Simulation summary

We ran PBE+D3 on tetragonal Ba2S3 (I41md) and found that its cell volume per atom is 29.5 Å³ per atom. We ran PET-MAD-S 1.6 (machine-learned potential) on monoclinic HfTi3O8 (Cm) and found that its cell volume per atom is 12.6 Å³ per atom.